crystal; symmetry; system; theory; average in-plane stress (σ_xx + σ_yy)/2 (tensile > 0) [GPa]
BaRh3Sn2; P6/mmm; -3% biaxial strain in the (11-20) plane; r2SCAN+SOC; -7.842